{"formula": "SnPb3Se4", "sg": "C2/m, no. 12", "case": "at 2 gigapascals", "xc": "MS0", "volume [A^3/atom]": 27.6}
{"formula": "In4GaSb5", "sg": "I-4", "xc": "DFT-PBEsol", "ΔEf [eV/atom]": -0.08}
{"formula": "Fr3KBrCl3", "sg": "Amm2", "xc": "DD-r2SCANH", "strong-absorption onset (α = 10 μm⁻¹) [eV]": 8.044, "reflectivity at 589 nm [%]": 4.403, "refractive index at 589 nm": 1.531, "k (589 nm)": 0.000, "refractive index at 193 nm": 1.685, "k (193 nm)": 0.000}
{"formula": "carbon diselenide (CSe2)", "sg": "Cmce, no. 64", "case": "at 3 gigapascals", "xc": "rVV10", "calculated direct gap Eg,dir [eV]": 1.207}
{"formula": "NiMo2W", "sg": "R-3m, no. 166", "xc": "r2SCAN+rVV10", "calculated electronic band gap [eV]": 0.00}
{"formula": "In6TeSe2S3", "sg": "P3m1, no. 156", "case": "uniaxially strained by -2% along [11-20]", "xc": "HSE06+D3", "calculated direct gap Eg,dir [eV]": 0.608, "total energy per atom referenced to zero strain [meV/atom]": 2.403, "axial stress under uniaxial loading (tensile positive) [GPa]": -1.333}
{"formula": "Al2TiSr3O9", "sg": "P-3m1, no. 164", "xc": "TPSS", "remark": "doubtful: it includes the strain energy of another functional's geometry", "ΔEf [eV/atom]": -2.90}
{"formula": "Pb2AlCo2", "sg": "P-3m1, no. 164", "xc": "MS0", "volume [A^3/atom]": 18.6}